DFT results

PtP2 (space group P-3m1) | r2SCAN+rVV10 | density of states within about 0.4 eV of the Fermi level: 0.349 states/eV per atom
O$_{6}$Sr$_{2}$TiZr (space group Fm$\bar{3}$m, no. 225), uniaxial strain ∥ [111]: +3%, transverse dimensions constant | mBJ | calculated band gap: 3.33 eV